* bare α-Al2O3(0001), surface O atom (bonded to 3 Al, and to Ga of the adsorbate; 0.1 Å below the adsorbate-free surface's top heavy atom; one of 3 alike) beside intact adsorbed GaCl3, coverage 0.73 per nm²: HSE06 ΔSCF on r2SCAN+rVV10 geometries (remark: its lab check passed, but had no case like this) core-level O 1s binding energy (from the vacuum level of the adsorbate-free surface, calibrated to one measured line) 536.28 eV, core-level O 1s binding-energy shift (relative to the substrate's own line) 1.05 eV
* hydroxylated wurtzite ZnO(10-10) with 3.0 on-top OH, 3.0 μ-OH and 3.0 H2O per square nanometre, surface O atom (bonded to H and Zn, and to Mg of the adsorbate; 0.1 Å above the adsorbate-free surface's top heavy atom) beside the adsorbed product of the step O-H* + MgCp2 → O-Mg(C5H5)* + CpH, adsorbed at a surface density of 0.75 × 10¹⁴ per cm²: r2SCAN ΔSCF on r2SCAN+rVV10 geometries (remark: its lab check passed, but had no case like this; the product may have lower forms) core-level O 1s binding energy (from the vacuum level of the adsorbate-free surface, calibrated to one measured line) 536.04 eV, core-level O 1s binding-energy shift (relative to the substrate's own line) 1.08 eV, initial-state part of the O 1s shift (relative to the substrate's own line) -0.45 eV, final-state (screening) part of the O 1s shift (relative to the substrate's own line) 1.53 eV
* OH/H-terminated Ge(100)-(2×1) (one of each per dimer, all OH on the same side of the dimer row), surface O atom (bonded to H, and to Zn of the adsorbate; 0.7 Å below the adsorbate-free surface's top heavy atom) beside reacted ZnEt2 (split into C2H6OZn (with OH from the slab, on O) and C2H5 (on Ge)), adsorbed at a surface density of 0.78 × 10¹⁴ per cm²: r2SCAN ΔSCF on r2SCAN+rVV10 geometries (remark: its lab check passed, but had no case like this; other products may be lower) core-level O 1s binding energy (from the vacuum level of the adsorbate-free surface, calibrated to one measured line) 535.20 eV
* α-cristobalite SiO2(101) with 4.9 Q³ silanols/nm², surface O atom (bonded to Si, and to Mn of the adsorbate; 0.2 Å below the adsorbate-free surface's top heavy atom) beside the adsorbed product of the step O-H* + Mn(MeCp)(CO)3 → O-Mn(CO)3* + MeCpH, adsorbed at a surface density of 0.61 × 10¹⁴ per cm²: r2SCAN ΔSCF on r2SCAN+rVV10 geometries (remark: its lab check passed, but had no case like this; the product may have lower forms) core-level O 1s binding energy (from the vacuum level of the adsorbate-free surface, calibrated to one measured line) 536.27 eV, core-level O 1s binding-energy shift (relative to the substrate's own line) -1.70 eV, initial-state part of the O 1s shift (relative to the substrate's own line) -0.82 eV, final-state (screening) part of the O 1s shift (relative to the substrate's own line) -0.88 eV
* amorphous SiO2 film with TaN(001) top and bottom electrodes and 4.0 × 10¹⁴ cm⁻² of extra oxygen, added O atom (bonded to 5 Ta at 2.18 to 2.59 Å; in the electrode's outer plane) at O on N's site (in the electrode's outer plane) in a stack: LAK ΔSCF on r2SCAN geometries (remark: atoms' shifts narrowly missed their lab check; one small model of the interface; the oxide's binding energies are probably too high) core-level O 1s binding energy (from the Fermi level, calibrated to one measured line) 531.19 eV
* fluorinated monoclinic HfO2(001) surface with 7.6 bridging F atoms per nm², surface O atom (bonded to 2 Hf, and to Ti of the adsorbate; 0.2 Å below the adsorbate-free surface's top heavy atom) beside intact adsorbed TiCl4, adsorbed at a surface density of 0.95 × 10¹⁴ per cm²: HSE06 ΔSCF on r2SCAN+rVV10 geometries (remark: its lab check passed, but had no case like this; one of several forms of this termination; the surface is metastable, as it has a lower form) core-level O 1s binding energy (from the vacuum level of the adsorbate-free surface, calibrated to one measured line) 536.71 eV, core-level O 1s binding-energy shift (relative to the substrate's own line) 0.23 eV
* hydroxylated hexagonal La2O3(0001) (10.0 OH/nm²), surface O atom (bonded to H and 3 La, and to Al of the adsorbate; 0.1 Å above the adsorbate-free surface's top heavy atom) beside the adsorbed product of the step O-H* + O-AlMeCl* → (O)2AlCl* + CH4 (earlier: AlMe2Cl monomer binds at O-H and loses Me as CH4), adsorbed at a surface density of 0.83 × 10¹⁴ per cm²: PBEsol ΔSCF on r2SCAN+rVV10 geometries (remark: its lab check passed, but had no case like this; one of several forms of this termination; the surface is metastable, as it has a lower form; the product may have lower forms; a little less sure, as it converged slowly) core-level O 1s binding energy (from the vacuum level of the adsorbate-free surface, calibrated to one measured line) 535.45 eV
* clean (110) surface of tungsten, O atom (bonded to O, and to W of the surface) of intact adsorbed O2, adsorbed at a surface density of 0.88 × 10¹⁴ per cm²: PBEsol ΔSCF on r2SCAN+rVV10 geometries (remark: its lab check passed, but had no case like this; at best metastable, as a reacted form is lower) core-level O 1s binding energy (from the Fermi level, calibrated to one measured line) 532.79 eV
* clean (0001) surface of cobalt, O atom (bonded to C; one of 3 alike) of intact adsorbed W(CO)6, adsorbed at a surface density of 1.19 × 10¹⁴ per cm²: RPBE ΔSCF on r2SCAN+rVV10 geometries (remark: its lab check passed, but had no case like this; at best metastable, as a reacted form is lower; a charge-transfer final state, so the main line may lie higher) core-level O 1s binding energy (from the Fermi level, calibrated to one measured line) 532.26 eV
* clean (110) surface of tantalum, O atom (bonded to H and C, and to Ta of the surface) of intact adsorbed acetylacetone (enol), adsorbed at a surface density of 0.81 × 10¹⁴ per cm²: RPBE ΔSCF on r2SCAN+rVV10 geometries (remark: its lab check passed, but had no case like this) core-level O 1s binding energy (from the Fermi level, calibrated to one measured line) 533.57 eV
* hydroxylated monoclinic ZrO2(-111) surface (4.5 bridging OH/nm²), surface O atom (bonded to 2 Zr, and to Hf of the adsorbate; 0.4 Å below the adsorbate-free surface's top heavy atom) beside the adsorbed product of the step O-H* + O-Hf(NMe2)3* → (O)2Hf(NMe2)2* + HNMe2 (earlier: Hf(NMe2)4 binds at O-H and loses NMe2 as HNMe2), adsorbed at a surface density of 0.75 × 10¹⁴ per cm²: HSE06 ΔSCF on r2SCAN+rVV10 geometries (remark: its lab check passed, but had no case like this; the product may have lower forms) core-level O 1s binding energy (from the vacuum level of the adsorbate-free surface, calibrated to one measured line) 534.22 eV, core-level O 1s binding-energy shift (relative to the substrate's own line) -0.41 eV
* m-HfO2(001) with TiN(111) top and bottom electrodes, added O atom (bonded to 1 Hf at 1.97 Å and 3 Ti at 2.01 to 2.09 Å; 0.9 Å outside the electrode's outer plane) at interstitial O (0.9 Å outside the electrode's outer plane) in a stack: PBEsol ΔSCF on r2SCAN geometries (remark: atoms' shifts narrowly missed their lab check; one small model of the interface; the oxide's binding energies are probably too high) core-level O 1s binding energy (from the Fermi level, calibrated to one measured line) 531.31 eV
* GaN(10-10), with one F on each top Ga and one H on each top N, O atom (in Cl2MoO2; bonded to Mo) of reacted MoO2Cl2 (turned into Cl2FMoO2 (with F from the slab, on F and Ga)), coverage 1.01 per nm²: HSE06 ΔSCF on r2SCAN+rVV10 geometries (remark: its lab check passed, but had no case like this; other products may be lower) core-level O 1s binding energy (from the vacuum level of the adsorbate-free surface, calibrated to one measured line) 537.76 eV
* amorphous Al2O3 layer between (001)-oriented TaN electrodes, O atom (bonded to 1 Al at 1.71 Å and 1 Ta at 1.90 Å with an angle of 139°; 2.0 Å into the amorphous Al2O3 from the electrode's outer plane) in a stack: r2SCAN ΔSCF (remark: atoms' shifts narrowly missed their lab check; one small model of the interface; the stack has a lower, rebuilt form; the oxide's binding energies are probably too high) core-level O 1s binding energy (from the Fermi level, calibrated to one measured line) 530.86 eV
* hydroxylated bixbyite In2O3(111) surface with 3.4 bridging OH groups per nm², O atom (in C5H7O2; bonded to C, and to In of the surface; one of 2 alike) of reacted acetylacetone (enol) (split into C5H7O2 (on In) and H (on O)), adsorbed at a surface density of 0.56 × 10¹⁴ per cm²: HSE06 ΔSCF on r2SCAN+rVV10 geometries (remark: other products may be lower) core-level O 1s binding energy (from the vacuum level of the adsorbate-free surface, calibrated to one measured line) 535.81 eV, core-level O 1s binding-energy shift (relative to the substrate's own line) 1.99 eV
* clean (010) surface of β-Ga2O3, surface O atom (bonded to 2 Ga, and to Si of the adsorbate; 0.1 Å above the adsorbate-free surface's top heavy atom) beside reacted SiCl4 (split into Cl2Si (on O) and 2 × Cl (on Ga)), adsorbed at a surface density of 0.73 × 10¹⁴ per cm²: HSE06 ΔSCF on r2SCAN+rVV10 geometries (remark: its lab check passed, but had no case like this; the surface is metastable, as it has a lower form; other products may be lower) core-level O 1s binding energy (from the vacuum level of the adsorbate-free surface, calibrated to one measured line) 537.94 eV, core-level O 1s binding-energy shift (relative to the substrate's own line) 1.65 eV
* (111) surface of TiN with a full NH overlayer where the next nitrogen layer would lie, O atom (in HO2; bonded to H and O, and to Ti of the surface; donating an H bond to N) of reacted O3 (split into HO2 (with H from the slab, on Ti) and O (on Ti)), adsorbed at a surface density of 1.08 × 10¹⁴ per cm²: PBEsol ΔSCF on r2SCAN+rVV10 geometries (remark: its lab check passed, but had no case like this; an idealized termination; other products may be lower) core-level O 1s binding energy (from the Fermi level, calibrated to one measured line) 532.62 eV
* hydroxylated anatase TiO2(001) slab with 4.7 terminally bound OH per nm² of surface, surface O atom (bonded to H and Ti, and to Hf of the adsorbate; 0.5 Å above the adsorbate-free surface's top heavy atom) beside intact adsorbed HfCl4, adsorbed at a surface density of 0.78 × 10¹⁴ per cm²: r2SCAN ΔSCF on r2SCAN+rVV10 geometries (remark: its lab check passed, but had no case like this; the real surface's full reconstruction is left out) core-level O 1s binding energy (from the vacuum level of the adsorbate-free surface, calibrated to one measured line) 537.65 eV, core-level O 1s binding-energy shift (relative to the substrate's own line) 2.00 eV, initial-state part of the O 1s shift (relative to the substrate's own line) 0.63 eV, final-state (screening) part of the O 1s shift (relative to the substrate's own line) 1.37 eV
* Si0.5Ge0.5(100), with OH on each dimer's Si and H on its Ge, on alternate sides of the row, O atom (bonded to Si and Ge of the surface) of reacted RuO4 (split into O2Ru (on Ge and Si), O (on Si) and O (on Ge and Si)), coverage 0.82 per nm²: PBEsol ΔSCF on r2SCAN+rVV10 geometries (remark: its lab check passed, but had no case like this; one random arrangement of the alloy; other products may be lower) core-level O 1s binding energy (from the vacuum level of the adsorbate-free surface, calibrated to one measured line) 534.98 eV
* clean (110) surface of molybdenum, O atom (in C11H10Co2O5; bonded to C, and to 3 Mo of the surface) of the adsorbed product of the step CCTBA → CO* + C11H10Co2O5* (CCTBA dissociates at its Co-C bond), adsorbed at a surface density of 0.89 × 10¹⁴ per cm²: r2SCAN ΔSCF on r2SCAN+rVV10 geometries (remark: its lab check passed, but had no case like this; the product may have lower forms) core-level O 1s binding energy (from the Fermi level, calibrated to one measured line) 531.90 eV